## RuIr6Ga [P4/mmm]
DFT-r2SCAN results
permittivity at 633 nm (ε1): -17
permittivity at 633 nm (ε2): 48

## Y3Ir8Cu [R3m]
DFT-r2SCAN results
permittivity at 633 nm (ε1): -12
permittivity at 633 nm (ε2): 40